First-principles data

Within DFT-r2SCAN, a (100) film of Nb2Se (about 14 Å thick, with Ta for the outermost Nb) is found to have an electronic DOS in a window of about ±0.2 eV centered on the Fermi energy of 0.451 states/eV per atom. The (10-11) face of Au2 Pd1 (R-3m) (8.6 Å film) was studied in SG4 (remark: doubtful), where its electronic DOS in a window of about ±0.2 eV centered on the Fermi energy equals 0.503 states/eV per atom. Within DFT-PBEsol, the (100) face of As1 B1 Ba1 Ir2 (I4mm) (7.9 Å film) is found to have an electronic DOS in a window of about ±0.2 eV centered on the Fermi energy of 0.465 states/eV per atom. The (101) face of Ir1 Ni1 Sn4 (P4/mmm) (14.5 Å film) was studied in r2SCAN+rVV10, where its electronic DOS in a window of about ±0.2 eV centered on the Fermi energy equals 0.306 states/eV per atom. Within vdW-DF-cx, MgLa2Al (P4/mmm) is found to have an electronic DOS in a window of about ±0.2 eV centered on the Fermi energy of 0.969 states/eV per atom and an avg. Fermi velocity v_F of 2.513 10⁵ m/s. The (100) face of Au1 Ba1 Mg2 Zn1 (I4mm) (6.7 Å film) was studied in optB88-vdW (remark: doubtful), where its electronic DOS in a window of about ±0.2 eV centered on the Fermi energy equals 0.690 states/eV per atom. Within DFT-HSE06, the (10-10) surface of SrAu2In (P63/mmc) (8.3 Å film) is found to have an electronic DOS in a window of about ±0.2 eV centered on the Fermi energy of 0.546 states/eV per atom. Ga2 La1 Ni2 Sc1 (P-3m1) was studied in DFT-PBEsol, where its electronic DOS in a window of about ±0.2 eV centered on the Fermi energy equals 0.783 states/eV per atom. Within DFT-HSE06, the (110) face of Al1 Ru3 Ta2 (P4/mmm) (8.8 Å film) (remark: doubtful) is found to have an electronic DOS in a window of about ±0.2 eV centered on the Fermi energy of 0.349 states/eV per atom. The (100) surface of CeRh2Ge2 (I4/mmm) (8.2 Å film) was studied in DFT-PBEsol, where its electronic DOS in a window of about ±0.2 eV centered on the Fermi energy equals 1.938 states/eV per atom and its largest single-site spin moment (m_max) equals 0.706 μB. Within DFT (LDA), a (100)-cut slab of Ca2 In1 Ir2 (about 10 Å thick (on the ordered crystal's own axes), with Sr for the outermost Ca) is found to have an electronic DOS in a window of about ±0.2 eV centered on the Fermi energy of 0.509 states/eV per atom. Bi4 Sc5 Te1 (I4/m) was studied in DFT-PBEsol, where its electronic DOS in a window of about ±0.2 eV centered on the Fermi energy equals 0.319 states/eV per atom, its G_H equals 35.65 GPa, its E_VRH equals 90.61 GPa, its C11 equals 139.7 GPa, its C12 equals 37.82 GPa and its C13 equals 20.55 GPa. Within DFT-r2SCAN, Fe1 Na1 P1 (P4/nmm) is found to have an electronic DOS in a window of about ±0.2 eV centered on the Fermi energy of 0.360 states/eV per atom. Within DFT-r2SCAN, the (100) face of ruthenium monoboride (I41md) (8.5 Å film) is found to have an electronic DOS in a window of about ±0.2 eV centered on the Fermi energy of 0.593 states/eV per atom. Within DFT (LDA), the (001) face of Cr1 Ni4 (I4/m) (6.9 Å film) is found to have an electronic DOS in a window of about ±0.2 eV centered on the Fermi energy of 1.749 states/eV per atom, a spin polarisation of the electronic states near the Fermi level of 8.50 % and a largest single-site spin moment (m_max) of 2.850 μB. A (110) film of SrCaAuAg (about 8 Å thick, with Hg for the outermost Ag) was studied in DFT-r2SCAN, where its electronic DOS in a window of about ±0.2 eV centered on the Fermi energy equals 0.798 states/eV per atom. Within DFT-r2SCAN, the (101) surface of Ta5Cu4Ge4 (I4/m) (3.4 Å film) is found to have an electronic DOS in a window of about ±0.2 eV centered on the Fermi energy of 0.729 states/eV per atom. The (100) face of Ge1 Pt2 Sr1 Zn1 (I-4m2) (10.8 Å film) was studied in DFT-PBEsol, where its electronic DOS in a window of about ±0.2 eV centered on the Fermi energy equals 0.481 states/eV per atom. Within HSE03, the (010) surface of Pd5NiGeSi2 (Amm2) (5.6 Å film) is found to have an electronic DOS in a window of about ±0.2 eV centered on the Fermi energy of 0.251 states/eV per atom. The (100) surface of SrPt2GaGe (P4/nmm) (8.6 Å film) was studied in DFT-HSE06, where its electronic DOS in a window of about ±0.2 eV centered on the Fermi energy equals 0.441 states/eV per atom. An isolated sheet of Bi1 Pd5 Se2 (I4/mmm) (1 layer) was studied in rVV10, where its electronic DOS in a window of about ±0.2 eV centered on the Fermi energy equals 0.634 states/eV per atom. The (110) face of orthorhombic Ti3Sn (10.0 Å film) was studied in DFT-HSE06, where its electronic DOS in a window of about ±0.2 eV centered on the Fermi energy equals 0.620 states/eV per atom. The (100) surface of VCo2NiSi5 (Imm2) (3.7 Å film) was studied in DFT-PBEsol, where its electronic DOS in a window of about ±0.2 eV centered on the Fermi energy equals 0.494 states/eV per atom. The (110) face of Ag1 Au1 Ca1 In1 (F-43m) (9.8 Å film) was studied in DFT-r2SCAN (remark: doubtful), where its electronic DOS in a window of about ±0.2 eV centered on the Fermi energy equals 0.490 states/eV per atom. The (10-11) face of In2 Se6 Ta3 (R32) (15.1 Å film) was studied in DFT-PBEsol, where its electronic DOS in a window of about ±0.2 eV centered on the Fermi energy equals 0.325 states/eV per atom. The (010) face of Ni5 Si1 (Cmmm) (20.4 Å film) was studied in DFT-r2SCAN, where its electronic DOS in a window of about ±0.2 eV centered on the Fermi energy equals 0.799 states/eV per atom, its spin polarisation of the electronic states near the Fermi level equals -50.53 % and its largest single-site spin moment (m_max) equals 0.456 μB. The (10-10) face of Ge1 Ni3 Si2 Ti3 (P-62m) (21.0 Å film) was studied in DFT-r2SCAN, where its electronic DOS in a window of about ±0.2 eV centered on the Fermi energy equals 0.607 states/eV per atom. A sheet of 1T-PtSe2 (P-3m1) (4 layers) was studied in DFT (LDA), where its electronic DOS in a window of about ±0.2 eV centered on the Fermi energy equals 0.264 states/eV per atom. Within DFT (LDA), the (10-11) face of In4 Ni1 Pt2 (R-3m) (7.2 Å film) is found to have an electronic DOS in a window of about ±0.2 eV centered on the Fermi energy of 0.537 states/eV per atom. The (010) surface of Mg2PdAu6 (C2/m) (5.9 Å film) was studied in r2SCAN+SOC, where its electronic DOS in a window of about ±0.2 eV centered on the Fermi energy equals 0.378 states/eV per atom. Within DFT-HSE06, the (001) surface of FeZn2 (Cmcm) (10.5 Å film) is found to have an electronic DOS in a window of about ±0.2 eV centered on the Fermi energy of 0.330 states/eV per atom and a largest single-site spin moment (m_max) of 3.282 μB. The (100) face of Al1 Au2 Ca1 (Pnma) (7.5 Å film) was studied in DFT-PBEsol, where its electronic DOS in a window of about ±0.2 eV centered on the Fermi energy equals 0.561 states/eV per atom.